Crystal, System, Functional, Remark, Energy change on moving the solute from an interstitial site in bulk Ru to the segregation site [eV]
B at the coincidence interface of Ru(0001) with TiN(001), "substituting for Ru 1.3 Å from the interface plane, one solute atom per 1.01 nm², matched at 16:11 surface cells, rotated by 4.3°, TiN strained by 3.1% and -0.2%", r2SCAN meta-GGA, "not checked against measurements; an idealized interface, with no sites tried inside the TiN", -1.37